Simulation summary

La on Hf's site in a stack of monoclinic HfO2(010) between TiN(001) electrodes with 3.7 more O per nm², 2.8 Å from the electrode's outer plane at interface 1, at a site bonded to 6 O, 9.4×10¹³ per cm²
functional: PBEsol
remark: one site in one model; only its sign was checked against measurements
shift of the electron barrier (positive if the effective work function rises): 0.23 eV